First-principles data

At the RPBE on r2SCAN geometries level, molybdenum substituting for aluminum in Ti₂AlC (P6₃/mmc, No. 194) (remark: not checked against measurements) shows a solution energy of Mo relative to bulk Mo and bulk Al of 2.05 eV.
According to DFT (r2SCAN), Co on Os's site in Os (P63/mmc) (remark: not checked against measurements) has a Co defect formation energy (reference: elemental bulk Co) of 0.72 eV.
According to r2SCAN on r2SCAN+rVV10 geometries, one N2 molecule in H-free amorphous silicon oxycarbide with 9 at.% C (Si₄₂C₁₀O₆₄ model) (site of lowest insertion energy in one supercell, nearest atom of the unperturbed glass 3.22 Å from its center, tightest contact N–O 3.04 Å) (remark: not checked against measurements; the glass is a bond-switching model; for the intact gas, which may also react with the glass) has an E_sol (vs. free gas, < 0 if bound) of -0.09 eV.
At the HSE06 on r2SCAN geometries level, an interstitial Sr atom in organosilicate glass (SiCOH) with CH3:Si = 1:1 (charge 0 e, most stable site in each amorphous cell, cell-averaged) (remark: not checked against measurements; the glass is a bond-switching model) shows a solution energy referenced to the isolated Sr atom of -1.29 eV.
At the r2SCAN on r2SCAN+rVV10 geometries level, one CO molecule in amorphous SiO2 of low density (at one cell's lowest site, centred 3.34 Å from the nearest atom of the undisturbed glass, closest contact C to O 3.10 Å) (remark: not checked against measurements; the glass is a bond-switching model) shows an E_sol (vs. free gas, < 0 if bound) of -0.12 eV.
According to r2SCAN on r2SCAN+rVV10 geometries, one CO molecule in SiN:H (amorphous, H content 20 at.%, model Si₄₄N₆₂H₂₆) (site of lowest insertion energy in one supercell, nearest atom of the unperturbed glass 2.07 Å from its center, tightest contact C–H 2.00 Å) (remark: not checked against measurements; the glass is a bond-switching model; for the intact gas, which may also react with the glass) has an E_sol (vs. free gas, < 0 if bound) of 0.51 eV.
According to PBE0-D3(BJ) on r2SCAN+rVV10 geometries, one He atom in amorphous HfAl2O5 (at one cell's lowest site, centred 2.24 Å from the nearest atom of the undisturbed glass, closest contact He to O 2.31 Å) (remark: not checked against measurements; a learned potential made the glass) has an E_sol (vs. free gas, < 0 if bound) of 0.35 eV.
At the r2SCAN+rVV10 level, one H2O molecule in amorphous-phase Ga₂O₃ (site of lowest insertion energy in one supercell, nearest atom of the unperturbed glass 2.3 Å from its center, tightest contact H–O 1.68 Å) (remark: not checked against measurements; a learned potential made the glass; for the intact gas, which may also react with the glass) shows an E_sol (vs. free gas, < 0 if bound) of -0.87 eV and a zero-point energy (ZPE) contribution to the energy of solution of 0.12 eV.
According to PBEsol on r2SCAN geometries, an Y atom inserted into amorphous W₂N (atom relaxed after insertion at the largest voids, unweighted mean over sites) (remark: not checked against measurements; a learned potential made the glass; the glass settled further at some sites) has a solution energy with respect to elemental bulk Y of -1.85 eV.
According to optB86b-vdW on r2SCAN geometries, tungsten substituting for molybdenum in dimolybdenum nitride (I4₁/amd, No. 141) (remark: not checked against measurements; the host's order may not be its lowest; the perfect host can distort, which makes this less sure; may not be converged with the cell's size) has a solution energy of W relative to bulk W and bulk Mo of -0.11 eV.
According to r2SCAN+rVV10 on rescaled r2SCAN geometries, the bound Cl–vacancy pair, with the vacancy on the Al site, in nickel monoaluminide (Pm3̄m, No. 221) (8 Ni and 5 Al around Cl, counting Al vacancy formation relative to pure Al, Cl supplied by HCl with loss of H₂) (remark: not checked against measurements) has a solution energy without ZPE correction of 4.91 eV and a solution energy including r2SCAN zero-point energy of 4.89 eV.
At the RPBE on r2SCAN geometries level, an extra Cu atom in amorphous W39Si23N38 (relaxed from the largest voids, mean over sites) (remark: not checked against measurements; a learned potential made the glass) shows a solution energy with respect to elemental bulk Cu of 0.42 eV.
According to PBEsol on r2SCAN geometries, substitutional lithium in elemental rhodium (Fm3̄m, No. 225) (remark: not checked against measurements) has a Li defect formation energy (reference: elemental bulk Li) of 0.03 eV.
At the PBEsol on r2SCAN geometries level, an Ru atom inserted into amorphous Ga₂O₃ (q = -1 e, Fermi level in mid-gap, arithmetic mean over the global-minimum sites of the cells) (remark: not checked against measurements; a learned potential made the glass; charge or spin leaves the guest in some cells; this method may prefer other sites) shows a solution energy with respect to elemental bulk Ru of 4.05 eV and a solution energy referenced to the isolated Ru atom of -3.72 eV.
According to PBEsol on r2SCAN geometries, cobalt substituting for aluminum in scandium trialuminide (Pm3̄m, No. 221) (element-rich limits at μ_i = μ_i(pure element) or where a vacancy formation energy reaches zero, other compounds neglected) (remark: not checked against measurements) has a dissolution energy of Co from bulk Co (Al-rich) of 0.11 eV and a dissolution energy of Co from bulk Co (Sc-rich) of -0.52 eV.
At the r2SCAN+rVV10 level, one H2 molecule in porous organosilicate glass (SiCOH) with a CH3:Si ratio of 2:3 (Si₂₇C₁₈O₄₅H₅₄ model) (site of lowest insertion energy in one supercell, nearest atom of the unperturbed glass 3.03 Å from its center, tightest contact H–O 2.82 Å) (remark: not checked against measurements; the glass is a bond-switching model) shows an E_sol (vs. free gas, < 0 if bound) of -0.08 eV and a zero-point energy (ZPE) contribution to the energy of solution of 0.05 eV.